DFT results

With r2SCAN+rVV10, we obtain for the reaction Ti-O + H2 → Ti-H + H-O of one molecule with one Ti-O bond in amorphous phase of TiO2 (at a typical 1.92 Å bond making Ti–O–Ti angles of 97° and 155°, target Ti bonded to 6 O, leaving O to 3 Ti) (remark: this method missed its lab check on reaction energies; a learned potential made the glass; the search is unsure in glasses with a metal; reducing the cations instead may be far more favourable; the attacked bond doesn't fully break) a ΔE_rxn (vs. free molecule + empty glass, negative = favourable) of 1.28 eV.
With optB88-vdW//r2SCAN+rVV10, we obtain for the reaction Ru(dmbd)(CO)3 → Ru(dmbd)(CO)2* + CO* (Ru(dmbd)(CO)3 = tricarbonyl(2,3-dimethylbutadiene)ruthenium) at a full inhibitor layer of aniline (bound by aniline → C6H6N* + ½ H2; 1.9 per nm²) on bare ruthenium(0001) (supercell area of 1.57 nm²) (remark: not checked against measurements) a final-state energy with products adsorbed, relative to reactants at infinite separation of -3.53 eV.
With rev-vdW-DF2 on r2SCAN+rVV10 geometries, we obtain for the reaction Si-O + HCl → Si-Cl + H-O of one molecule with one Si-O bond in organosilicate glass (SiCOH) with CH3/Si = 1 (Si22C22O33H66 model) (attack at the Si of one SiO3C1 unit, 1.63 Å bond taken as typical, leaving O shared by 2 Si with a bridging angle of 145°) (remark: the same calculation in r2SCAN+rVV10 missed its lab check on reaction energies; the glass is a bond-switching model) a ΔE_rxn (vs. free molecule + empty glass, negative = favourable) of 0.10 eV.
With r2SCAN+rVV10//rev-vdW-DF2, we obtain for the reaction of adsorbed MoO2(NH2) to form adsorbed MoO(NH)(OH) at the molybdenum/nitrogen-terminated (001) face of beta-phase Mo2N (remark: this method puts whole depositions too far uphill) a reaction energy for separately adsorbed reactants and products of 0.71 eV.
Calculations on the reaction SiHI2* → SiHI* + I* on Si-terminated tetragonal WSi2(112) with r2SCAN+rVV10//rev-vdW-DF2 (remark: not checked against measurements) yield a reaction energy for separately adsorbed reactants and products of -0.66 eV.
Calculations on the reaction O-H* + Hf(NMe2)4 → O-Hf(NMe2)3* + HNMe2 (Hf(NMe2)4 = tetrakis(dimethylamido)hafnium) at a full inhibitor layer of trimethoxy(propyl)silane (bound by Si(nPr)(OMe)3 + H* → SiC5H13O2* + CH4O; 1.8 per nm²), less one molecule per cell, on TiN(111) surface with a full O monolayer at bulk-continuation N sites, one in three O present as O-H (supercell area of 1.62 nm²) with rev-vdW-DF2//r2SCAN+rVV10 (remark: not checked against measurements; other bonds change too) yield a ΔEr for non-interacting reactants going to non-interacting products of -3.12 eV.
With RPBE//r2SCAN+rVV10, we obtain for the reaction OH* → O* + H* (ligand's decomposition on a metal; following H2O → OH* + H) on bare Ir(111) (1.02 nm² cell) (remark: not checked against measurements) a ΔrE of -0.16 eV.
Calculations on the reaction PH2* + H* → PH* + H2(g) (elimination from an adsorbed fragment; the group's H leaves with the other site's H) at the two atoms of one dimer (Ge-PH2 and Ge-H) on otherwise H-covered Si(001)-2×1 (2.36 nm² cell) with HSE06-D3(BJ)//r2SCAN+rVV10 (remark: not checked against measurements) yield a reaction energy to the separated products at the best site found of 1.19 eV.
With HSE06-D3(BJ)//r2SCAN+rVV10, we obtain for the ligand transfer F* + SiCl4 → Cl* + SiFCl3, which hands Cl to the added Al atom (originally bonded to 5 F; already with 2 Cl in place of as many F) on α-AlF3(01-12) with one added AlF3 unit (1.92 nm² cell) (remark: not checked against measurements; other bonds change too) a reaction energy before product desorption, relative to the separated reactants of -0.69 eV.
With optB88-vdW//r2SCAN+rVV10, we obtain for the reaction O-H* + Mo(PhEt)2 → O-Mo(PhEt)(PhEt·H)* (Mo(PhEt)2 = bis(ethylbenzene)molybdenum) on methylated amorphous SiO2 with 2.8 Si-CH3/nm² and 1.4 OH/nm² (model of SiOCH) (supercell area of 1.45 nm²) (remark: not checked against measurements; one patch of a glass that a learned potential made; the slab may have a lower form) a final-state energy with products adsorbed, relative to reactants at infinite separation of -0.89 eV.
Calculations on the surface reaction SiHBr(ads) → SiH(ads) + Br(ads) on C49-TiSi2(021) with Si termination (lattice parameters a < c < b) with rev-vdW-DF2 (remark: not checked against measurements) yield a reaction energy for separately adsorbed reactants and products of -0.73 eV.
Calculations on the reaction MoCl5 → MoCl4* + Cl* at a full inhibitor layer of 1,2,4-triazole (bound by triazole → C2H3N3*; 2.7 per nm²) on bare tungsten(110) (supercell area of 1.48 nm²) with r2SCAN+rVV10 (remark: not checked against measurements; the inhibitors move aside, over an unknown barrier) yield a final-state energy with products adsorbed, relative to reactants at infinite separation of -3.58 eV.
With RPBE//r2SCAN+rVV10, we obtain for the etch step *AlCl + *Cl → AlCl2(g) (the Al is an adatom, and takes Cl from the terrace) on Al(111) with a terrace Cl coverage of 5.4 nm⁻² (cell area 1.10 nm²) (remark: not checked against measurements; another form of the site takes a further ligand with no barrier; the open-shell product is less sure) an overall reaction energy to the desorbed products of 0.93 eV.
Calculations on the reaction Si(CH3)(N(C(CH3)(NCH3))(CH3))* → Me-amd* + SiCH3* on Cu(111) (Me-amd: N,N'-dimethylacetamidinate) with rev-vdW-DF2 (remark: not checked against measurements) yield a reaction energy for separately adsorbed reactants and products of 0.28 eV.
Calculations on the etch step F2(g) → F (on a further Si and a further Si) + F (on a further Si), with the surface's Si-Si parted (the first reaction of F2 near the Si-Ge back bond of (*Ge)(*Si)(*SiH)SiH; Ge in place of one of the site's Si neighbours) on Si(100)-(2×1), with one H on each dimer atom (1.18 nm² cell) with ωB97M-V//r2SCAN+rVV10 (remark: not checked against measurements) yield a ΔE_rxn (separated reactants → product) of -5.76 eV.
With r2SCAN+rVV10//rev-vdW-DF2, we obtain for the reaction CH2CO* → CH2C* + O* on Rh(211) (remark: not checked against measurements; the slab's lower magnetic state isn't used) a reaction energy for separately adsorbed reactants and products of -0.20 eV.
Calculations on the reaction Si-C + HBr → Si-Br + H-C of one molecule with one Si-C bond in amorphous SiBCN with 8% H (modelled as Si28B24N54C8H10) (at one 1.77 Å bond picked for a low product, with the attacked Si bonded to 2 N and 1 C, and the leaving C to 1 B and 2 Si at angles of 110° and 117° to the bond) with r2SCAN+rVV10 (remark: this method missed its lab check on reaction energies; the glass is a bond-switching model; other bonds change too; this glass's gap and easiest reactions may be those of defects; the molecule splits at another bond first; the attacked bond doesn't fully break) yield a ΔE_rxn (vs. free molecule + empty glass, negative = favourable) of -2.67 eV.
With optB88-vdW//r2SCAN+rVV10, we obtain for the reaction O-H* + Hf(NMe2)4 → O-Hf(NMe2)3* + HNMe2 (Hf(NMe2)4 = tetrakis(dimethylamido)hafnium) at a full inhibitor layer of acetylacetone (enol) (bound by Hacac + OH* → C5H7O2* + H2O; 3.1 per nm²) on amorphous Ta2O5 with 4.7 OH per nm² (1.27 nm² cell) (remark: not checked against measurements; one patch of a glass that a learned potential made; the slab has a lower form) a final-state energy with products adsorbed, relative to reactants at infinite separation of -1.49 eV.
With HSE06-D3(BJ)//r2SCAN+rVV10, we obtain for the reaction [C6H6N]* + MoCp2H2 → H* + [C6H6N]MoH(C5H5)2 (MoCp2H2 = bis(cyclopentadienyl)dihydridomolybdenum) at a full inhibitor layer of aniline (bound by aniline + OH* → C6H6N* + H2O; 4.5 per nm²), less one molecule per cell, on amorphous Al2O3 with 7.2×10¹⁴ OH/cm² (supercell area of 1.11 nm²) (remark: not checked against measurements; one patch of a glass that a learned potential made; the slab has a lower form) a ΔEr for non-interacting reactants going to non-interacting products of 1.82 eV.
With rev-vdW-DF2, we obtain for the reaction CO* → C* + O* on Si-terminated tetragonal MoSi2(112) (remark: not checked against measurements; the surface itself rearranges) a reaction energy for separately adsorbed reactants and products of -0.61 eV.
With RPBE//rev-vdW-DF2, we obtain for the reaction PF2* → PF* + F* on Al/Ir-terminated IrAl(110) (remark: not checked against measurements; an adsorbate has partly split) a reaction energy for separately adsorbed reactants and products of 0.28 eV.
Calculations on ring opening of adsorbed cyclo[C(CC)CCCHCHCH] to CCHCHCHC(C)CC* on Mo(321) with optB88-vdW//rev-vdW-DF2 (remark: not checked against measurements) yield a reaction energy for separately adsorbed reactants and products of 0.21 eV.
With rev-vdW-DF2, we obtain for the elementary step AlH2Cl* + * → AlHCl* + H* on RuAl(100) with Al termination (remark: this method puts whole depositions too far uphill) a reaction energy for separately adsorbed reactants and products of 0.55 eV.
Calculations on the reaction BuNH2 → C4H10N* + H* (by N-H scission, opening one of the surface's Si-N bonds; BuNH2 = butylamine) on amorphous Si3N4 with 4.3 NH2 and 4.3 NH per 100 Å² of surface (supercell area of 1.16 nm²) with rev-vdW-DF2//r2SCAN+rVV10 (remark: not checked against measurements; its edge-sharing tetrahedra may be unusually reactive; one patch of a glass that a learned potential made; the slab has a lower form) yield a final-state energy with products adsorbed, relative to reactants at infinite separation of -0.57 eV.